First-principles data

Within HSE06, (N2)_i in a-InZnO (In:Zn = 1:5) (located by a void, where at net charge 0 it sits as N2 in molecular form, one N free of metal bonds and the other forming a 2.57 Å In–N bond, electron chemical potential at the CBM, referred to gaseous N2) (remark: a learned potential made the glass; not checked against measurements; without dispersion; one site in one model) is found to have a formation energy at charge 0 of 1.36 eV.

BCl/Mo(321) was studied in r2SCAN+rVV10//rev-vdW-DF2 (remark: the same calculation in rev-vdW-DF2 missed its lab check; some starts fell apart, so it may be short-lived), where its E_f [BH3(g)/HCl(g)/H2(g) reference] equals -3.18 eV.

Within r2SCAN+rVV10//rev-vdW-DF2, Ru(CH2CHCHCH2)/Ru(0001) (remark: the same calculation in rev-vdW-DF2 missed its lab check) is found to have a formation energy E_f with respect to solid ruthenium and gaseous CH4 and H2 of 3.99 eV.

one Cl atom replacing one O atom in a-InGaZnO4 (where the host O had bonds of 1.97 Å to Zn and 2.06, 2.20 and 2.21 Å to In, Fermi level at the bottom of the conduction band, with respect to 1/2 Cl2 and 1/2 O2) was studied in HSE06 (remark: a learned potential made the glass; not checked against measurements; one site in one model), where its formation energy at charge +1 equals 2.02 eV and its formation energy at charge -1 equals 2.85 eV.

Co(cyclo[CCHCHCHCH])Cp adsorbed on Co/Si-terminated CoSi(100) was studied in RPBE//rev-vdW-DF2 (remark: the same calculation in rev-vdW-DF2 missed its lab check), where its formation energy E_f with respect to solid cobalt and gaseous CH4 and H2 equals 13.34 eV.

Within r2SCAN+rVV10//rev-vdW-DF2, SiCl2CH3/Ir(111) (remark: the same calculation in rev-vdW-DF2 missed its lab check) is found to have a formation energy w.r.t. CH4(g) + SiH4(g) + HCl(g) + H2(g) of -3.68 eV.

SiOC(CH3)(CHC(CH3)(O)) on the (111) surface of nickel was studied in r2SCAN+rVV10//rev-vdW-DF2 (remark: the same calculation in rev-vdW-DF2 missed its lab check), where its formation energy w.r.t. CH4(g) + H2O(g) + SiH4(g) + H2(g) equals 3.54 eV.

CCC adsorbed on Si-terminated MnP-type RhSi(011) (axes b < a < c) was studied in r2SCAN+rVV10//rev-vdW-DF2 (remark: the same calculation in rev-vdW-DF2 missed its lab check), where its formation energy ΔE_f with respect to gaseous CH4 and H2 equals 7.12 eV.

Within RPBE//rev-vdW-DF2, cyclo[C(CCH3)CCHCHCH] adsorbate on the Si-terminated (111) surface of CoSi2 (remark: the same calculation in rev-vdW-DF2 missed its lab check) is found to have a formation energy ΔE_f with respect to gaseous CH4 and H2 of 9.73 eV.

Y on Hf's site near the interface of monoclinic HfO2(001) on amorphous SiO2 (0.9 Å into the monoclinic HfO2 from interface 2, at a site bonded to 7 O, Fermi level at the VBM of monoclinic HfO2, against hcp Y and hcp Hf) was studied in r²SCAN (remark: one site in one model; not checked against measurements), where its formation energy of the defect with charge q = +1 equals 1.71 eV, its formation energy of the defect with charge q = 0 equals 2.26 eV and its formation energy of the defect with charge q = -1 equals 3.07 eV.

Within RPBE//rev-vdW-DF2, CH3CH2CH2 adsorbed on Al-terminated γ-TiAl(110) (remark: the same calculation in rev-vdW-DF2 missed its lab check) is found to have a formation energy ΔE_f with respect to gaseous CH4 and H2 of 2.50 eV.

Within DD-PBE0, nitrogen substituting for oxygen in amorphous indium gallium oxide with In:Ga = 1:1 (E_F at CBM, vs. ½N2 and ½O2, original O-site coordination: 1 Ga (1.81 Å) + 2 In (2.05, 2.21 Å)) (remark: a learned potential made the glass; not checked against measurements, and a related check on crystals missed; one site in one model) is found to have a formation energy at charge +1 of 5.96 eV and a formation energy at charge -1 of 3.60 eV.

nitrogen substituting for oxygen in amorphous indium gallium oxide with In:Ga = 2:1 (oxygen position formerly bound to four indium atoms at 2.08, 2.14, 2.15 and 2.40 Å, Fermi level at the bottom of the conduction band, relative to half a molecule each of N2 and O2) was studied in HSE06 (remark: a learned potential made the glass; not checked against measurements, and a related check on crystals missed; a single hole may be bound too weakly; one site in one model), where its formation energy at charge 0 equals 4.77 eV.

Within r2SCAN+rVV10//rev-vdW-DF2, Si/Ti-terminated Ti5Si3(0001) with adsorbed SiFCH3 (remark: the same calculation in rev-vdW-DF2 missed its lab check; run without spin, with rev-vdW-DF2's change with spin added; the program warned about an electronic state) is found to have a formation energy w.r.t. CH4(g) + SiH4(g) + HF(g) + H2(g) of -2.40 eV.

Within optB88-vdW//rev-vdW-DF2, cyclo[CH(SiI2)CHCHCHCH] adsorbed on Si-terminated NiSi2(111) (remark: the same calculation in rev-vdW-DF2 missed its lab check) is found to have a formation energy w.r.t. HI(g) + SiH4(g) + CH4(g) + H2(g) of 2.37 eV.

SiH3 on Si-precovered Rh(111) (9.9 Si/nm²) (slab cell with a surface area of 1.01 nm²) was studied in optB88-vdW//rev-vdW-DF2 (remark: the same calculation in rev-vdW-DF2 missed its lab check on clean surfaces), where its formation energy ΔE_f with respect to gaseous SiH4 and H2 equals -0.78 eV.